Simulation summary

With GGA-PBEsol, we obtain for Ni substituting for Co in Ca3ScCoO6 (R-3c) (1 in 4) a net spin moment of the cell of 1 μB and a largest spin moment on one atom of 0.739 μB.
With HSE, we obtain for a neutral bromine vacancy defect in Br1 In1 O4 Sb2 (P4/mmm) (32-atom host supercell) (remark: doubtful) a net spin moment of the cell of 0.250 μB and a largest spin moment on one atom of 0.014 μB.
With GGA-PBEsol, we obtain for a palladium-for-aluminum substitution in yttrium monoaluminate perovskite (1 in every 8 substituted) a net spin moment of the cell of 1 μB and a largest spin moment on one atom of 0.548 μB.
Calculations on a selenium-for-chlorine substitution (4-fold site) in potassium magnesium trichloride (KMgCl3) (P4/mbm) (1 in every 24 substituted) with r2SCAN+D3(BJ) yield a net spin moment of the cell of 1 μB and a largest spin moment on one atom of 0.611 μB.
With DFT-LDA, we obtain for an indium-for-lead substitution in Cd1 Cs1 K1 Pb1 (Ama2) (1 in every 8 substituted) (remark: doubtful) a net spin moment of the cell of 0.001 μB and a largest spin moment on one atom of 0.000 μB.
Calculations on a selenium-for-iodine substitution in potassium iododichloride (KICl2) (R-3m) (1 in every 7 substituted) with r2SCAN+D3(BJ)-ATM yield a net spin moment of the cell of 1 μB and a largest spin moment on one atom of 0.529 μB.
Calculations on Mn substituting for Sc (site 2 of 3) in Sc3InN4 (Pmmn) (1 in 12) with r²SCAN yield a net spin moment of the cell of 4 μB and a largest spin moment on one atom of 3.639 μB.
Calculations on a rhodium-for-beryllium substitution in B3 beryllium selenide (1 in every 27 substituted) with GGA-PBEsol yield a net spin moment of the cell of 3 μB and a largest spin moment on one atom of 1.393 μB.
Calculations on a vanadium-for-tin substitution in dolomite-type BaB2SnO6 (1 in every 4 substituted) with PBEsol+SOC yield a net spin moment of the cell of 0.998 μB, a largest spin moment on one atom of 0.960 μB and a largest orbital moment on one atom, in size of 0.003 μB.
Calculations on Mn substituting for Te in α-TeO2 (P41212) (1 in 16) with r²SCAN yield a net spin moment of the cell of 3 μB and a largest spin moment on one atom of 2.416 μB.
Calculations on a fluorine-for-oxygen substitution (site 4 of 4) in Cu1 K6 O8 Si2 (P-1) (1 in every 16 substituted) with vdW-DF2 yield a net spin moment of the cell of 1.001 μB and a largest spin moment on one atom of 0.523 μB.
With GGA-PBEsol, we obtain for Hg substituting for Li in LiUO3 (R3c) (1 in 8) a net spin moment of the cell of 7 μB and a largest spin moment on one atom of 0.803 μB.
With GGA-PBEsol, we obtain for a platinum-for-niobium substitution in monoclinic gadolinium orthoniobate (1 in every 4 substituted) a net spin moment of the cell of 29 μB and a largest spin moment on one atom of 6.875 μB.
Calculations on an antimony-for-arsenic substitution in As1 Ni1 Pt5 (Pmmm) (1 in every 4 substituted) with HSE yield a net spin moment of the cell of 0.000 μB.
Calculations on a neutral nitrogen vacancy defect (site 2 of 2) in molybdenum(VI) nitride trichloride (MoNCl3) (P-1) (40-atom host supercell) with rVV10 yield a net spin moment of the cell of 3 μB.
Calculations on a bismuth-for-magnesium substitution in bridgmanite (magnesium metasilicate) (Pnma) (1 in every 8 substituted) with GGA-PBEsol yield a net spin moment of the cell of 0.926 μB and a largest spin moment on one atom of 0.191 μB.
Calculations on Ag substituting for Mg in KMgTlSiTe4 (I222) (1 in 4) with AM05 (remark: doubtful: the moment doesn't fit the electron count, so bands are partly filled on this k-mesh) yield a net spin moment of the cell of 0.515 μB and a largest spin moment on one atom of 0.050 μB.
With GGA-PBEsol, we obtain for neutral antisite lead on the tellurium sublattice in ordered PbS0.75Te0.25 (Amm2) (32-atom host supercell) (remark: doubtful: the moment doesn't fit the electron count, so bands are partly filled on this k-mesh) a net spin moment of the cell of 0.721 μB and a largest spin moment on one atom of 0.162 μB.
With DFT-LDA, we obtain for a lutetium-for-strontium substitution in tetragonal strontium titanium trioxide (1 in every 8 substituted) (remark: doubtful) a net spin moment of the cell of 0.333 μB and a largest spin moment on one atom of 0.038 μB.
With HLE17, we obtain for a niobium-for-germanium substitution in Cu2 Ge1 O4 (C2/c) (1 in every 4 substituted) (remark: doubtful) a net spin moment of the cell of 0.002 μB and a largest spin moment on one atom of 0.522 μB.
Calculations on a neutral sodium vacancy defect (6-fold site) in Br5 Fr2 Na3 (C2/m) (30-atom host supercell) with r²SCAN yield a net spin moment of the cell of 0.999 μB and a largest spin moment on one atom of 0.174 μB.
With DFT-LDA, we obtain for a neutral fluorine vacancy defect in Br2 F1 Ge1 Rb1 (P21/m) (40-atom host supercell) a net spin moment of the cell of 1 μB and a largest spin moment on one atom of 0.871 μB.
With r²SCAN, we obtain for a germanium-for-tellurium substitution in mercury(II) telluride (HgTe) (F-43m) (1 in every 27 substituted) (remark: doubtful) a net spin moment of the cell of 0.498 μB and a largest spin moment on one atom of 0.058 μB.
With GGA-PBEsol, we obtain for a nitrogen-for-oxygen substitution in vanadium(IV) oxyfluoride (VOF2) (Pnn2) (1 in every 8 substituted) a net spin moment of the cell of 7 μB and a largest spin moment on one atom of 0.780 μB.